{"compound": "amorphous Hf2Si2O5N2", "system": "reaction Hf-O + HBr → Hf-Br + H-O of one molecule with one Hf-O bond, at one 2.01 Å bond picked for a low transition state, with the attacked Hf bonded to 5 O and 1 N, and the leaving O to 1 Si and 2 Hf at angles of 94° and 162° to the bond, before the molecule comes", "method": "r2SCAN+rVV10", "remark": "a learned potential made the glass", "partial charge of the attacked hafnium from Bader analysis [e]": 2.63, "net Bader charge on the departing O [e]": -1.46}